Calculated properties

| compound | space group | case | method | remark | metastable transition level ε(3-/2-) measured from the VBM [eV] |
|---|---|---|---|---|---|
| monoclinic HfO2 | P21/c | Mg on Hf's site next to Sr on Hf's site | PBE0 | the host may rearrange around Mg_Hf–Sr_Hf(-2) | 2.69 |